First-principles data

## elpasolite ErNaRb₂F₆
r²SCAN results
bulk modulus: 42 GPa

## bismuth tetratitanate (Bi₂Ti₄O₁₁) (space group C2/m)
r²SCAN results
distance to the next valence band: 0.13 eV

## Al₂NbTa₂ (space group P4/mbm)
r²SCAN results
calculated band gap with spin-orbit coupling: 0.00 eV

## TiVSe4 (space group P2/m)
r²SCAN+rVV10 results
formation energy: -1.07 eV per atom